crystal & space group & theory & electrons per atom (filled shells, Fe 3d) & band centre from the Fermi level (filled shells, Fe 3d) [eV] & electrons per atom (filled shells, Sn 5s) & band centre from the Fermi level (filled shells, Sn 5s) [eV] & electrons per atom (filled shells, Sn 5p) & band centre from the Fermi level (filled shells, Sn 5p) [eV] \\
\hline
CaFe4Sn6 & I-42m & r2SCAN & 6.9 & -2.64 & 1.6 & -7.58 & 2.8 & -3.38 \\